Computed values

Mn₂F₅ in C2/m (transition: Néel) was studied in HSE06 fit to orders, Monte Carlo, where its antiferromagnetic ordering temperature T_N by HSE06 total-energy mapping equals 163 K. When Mn2F5 (phase not stated) is measured, the Néel temperature is 54 K (magnetic measurements).